Simulation summary

H_i in low-density a-InGaZnO4 (ρ = 5.24 g/cm³), independent structural model 6 with 168 atoms | DD-PBE0 (remark: a learned potential made the glass; the activation energy is too high, to judge by measurements) | long-range migration barrier from the deepest site (charge +1): 1.46 eV